## RaAg2GeS4 [Ama2], (211)-oriented surface
r2SCAN+rVV10 results
surface energy: 0.59 J/m2

## Ca3Al2Hf2SiO12 [I41/acd], (100) surface
r2SCAN results
remark: may be polar
surface energy: 1.98 J/m2

## Ti2MoN3 [R-3m], (01-18)-oriented surface
r2SCAN results
surface energy: 1.49 J/m2

## Ge2WO2F6 [Pc], (010)-oriented surface
r2SCAN+rVV10 results
remark: perhaps lowered by a distortion
surface energy: 0.40 J/m2

## Cu7Si6O18 [R3], (0001)-oriented surface
r2SCAN results
surface energy: 0.68 J/m2

## Zr2Al5Ge [Cmmm], (100)-oriented surface
PBEsol results
surface energy: 1.74 J/m2

## NaLi5Ni6Sn6 [P21/m], (101)-oriented surface, spin-restricted
r2SCAN results
surface energy: 0.72 J/m2

## MgPd4 [P213], (210)-oriented surface
r2SCAN results
surface energy: 1.50 J/m2

## Ta3Be2Si [Fddd], (011)-oriented surface
r2SCAN results
surface energy: 3.11 J/m2

## BaCuGa [C2/m], (130)-oriented surface
r2SCAN results
remark: perhaps lowered by a distortion
surface energy: 0.60 J/m2

## Rh2Si3Te3 [Pc], (100) surface
r2SCAN+rVV10 results
surface energy: 0.59 J/m2

## TlAlAs2 [I-42d], (101)-oriented surface
r2SCAN results
surface energy: 0.57 J/m2